Computed values

r²SCAN+rVV10 shifted to the HSE06 gap gives AgRb₂PSe₄ (space group P1̄, #2) a theoretical absorption onset relative to the band gap of 0.23 eV, a direct-transition absorption onset at α = 10 × 10⁴ cm⁻¹ of 3.29 eV, an optical absorption coefficient for vertical transitions at a wavelength of 589 nm of 0.00 per μm and an ideal PCE at 0.5 μm absorber thickness (direct transitions only) of 10.3 %. r²SCAN+U shifted to the HSE06 gap predicts that Fe3O4F2 (space group C2/m) has a theoretical absorption onset relative to the band gap of 0.27 eV, a direct-transition absorption onset at α = 10 × 10⁴ cm⁻¹ of 1.57 eV, an optical absorption coefficient for vertical transitions at a wavelength of 589 nm of 21 per μm and an ideal PCE at 0.5 μm absorber thickness (direct transitions only) of 24.7 %. r²SCAN shifted to the HSE06 gap gives SrBa₃Si₂ (space group Pmc2₁, #26) a theoretical absorption onset relative to the band gap of 0.06 eV, a direct-transition absorption onset at α = 10 × 10⁴ cm⁻¹ of 1.30 eV, an optical absorption coefficient for vertical transitions at a wavelength of 589 nm of 63 per μm and an ideal PCE at 0.5 μm absorber thickness (direct transitions only) of 17.5 %. r²SCAN+rVV10 shifted to the HSE06 gap predicts that IrNbSe₄ (space group Pmn2₁, #31) has a theoretical absorption onset relative to the band gap of 0.05 eV, a direct-transition absorption onset at α = 10 × 10⁴ cm⁻¹ of 0.77 eV, an optical absorption coefficient for vertical transitions at a wavelength of 589 nm of 15 per μm and an ideal PCE at 0.5 μm absorber thickness (direct transitions only) of 15.6 %. r²SCAN shifted to the HSE06 gap gives IrCs₂F₆ (space group P3̄m1, #164) a theoretical absorption onset relative to the band gap of 0.04 eV, a direct-transition absorption onset at α = 10 × 10⁴ cm⁻¹ of 5.71 eV, an optical absorption coefficient for vertical transitions at a wavelength of 589 nm of 0.00 per μm and an ideal PCE at 0.5 μm absorber thickness (direct transitions only) of 3.5 %. r²SCAN+rVV10 shifted to the HSE06 gap predicts that PtSeS (space group R3̄m, #166) has a theoretical absorption onset relative to the band gap of 0.67 eV, a direct-transition absorption onset at α = 10 × 10⁴ cm⁻¹ of 1.65 eV, an optical absorption coefficient for vertical transitions at a wavelength of 589 nm of 40 per μm and an ideal PCE at 0.5 μm absorber thickness (direct transitions only) of 13.0 %. r²SCAN shifted to the HSE06 gap gives Ba₂LiSi₃ (space group Fddd, #70) a theoretical absorption onset relative to the band gap of 0.08 eV, a direct-transition absorption onset at α = 10 × 10⁴ cm⁻¹ of 0.82 eV, an optical absorption coefficient for vertical transitions at a wavelength of 589 nm of 30 per μm and an ideal PCE at 0.5 μm absorber thickness (direct transitions only) of 6.8 %. r²SCAN+rVV10 shifted to the HSE06 gap predicts that AuYSrTe₂Se (space group Cmcm, #63) has a theoretical absorption onset relative to the band gap of 0.49 eV, a direct-transition absorption onset at α = 10 × 10⁴ cm⁻¹ of 2.54 eV, an optical absorption coefficient for vertical transitions at a wavelength of 589 nm of 4.2 per μm and an ideal PCE at 0.5 μm absorber thickness (direct transitions only) of 19.2 %. r²SCAN+rVV10 shifted to the HSE06 gap predicts that Ga₂BaTe₄ (space group Cccm, #66) has a theoretical absorption onset relative to the band gap of 1.19 eV, a direct-transition absorption onset at α = 10 × 10⁴ cm⁻¹ of 2.62 eV, an optical absorption coefficient for vertical transitions at a wavelength of 589 nm of 0.13 per μm and an ideal PCE at 0.5 μm absorber thickness (direct transitions only) of 7.6 %. r²SCAN+U shifted to the HSE06 gap predicts that MoTaO₅ (space group C2/c, #15) has a theoretical absorption onset relative to the band gap of 0.34 eV, a direct-transition absorption onset at α = 10 × 10⁴ cm⁻¹ of 3.05 eV, an optical absorption coefficient for vertical transitions at a wavelength of 589 nm of 1.1 per μm and an ideal PCE at 0.5 μm absorber thickness (direct transitions only) of 18.5 %. r²SCAN shifted to the HSE06 gap predicts that HfRhLi₄O₆ (space group C2, #5) has a theoretical absorption onset relative to the band gap of 0.05 eV, a direct-transition absorption onset at α = 10 × 10⁴ cm⁻¹ of 1.86 eV, an optical absorption coefficient for vertical transitions at a wavelength of 589 nm of 30 per μm and an ideal PCE at 0.5 μm absorber thickness (direct transitions only) of 18.8 %. r²SCAN+rVV10 shifted to the HSE06 gap predicts that InSnS3 (space group P-31m) has a theoretical absorption onset relative to the band gap of 1.03 eV, a direct-transition absorption onset at α = 10 × 10⁴ cm⁻¹ of 2.29 eV, an optical absorption coefficient for vertical transitions at a wavelength of 589 nm of 3.3 per μm and an ideal PCE at 0.5 μm absorber thickness (direct transitions only) of 9.2 %.